According to r²SCAN, neutral antisite Al on the As sublattice ($\mathrm{Al_{As}}$) in Ti$_{4}$AlC$_{2}$As (P-6m2, No. 187) (32-atom cell) has a density of states within about 0.4 eV of the Fermi level of 0.421 states/eV per atom.
At the PBE+D3(BJ) level, a neutral S-site vacancy ($\mathrm{V_{S}}$) in ZrSSe (P-6m2, No. 187) (24-atom cell) shows a density of states within about 0.4 eV of the Fermi level of 0.278 states/eV per atom.